DFT results

We ran DFT-r2SCAN on Sr₂HfS₄ (No. 55) and found that its energy of formation is -2.2 eV per atom.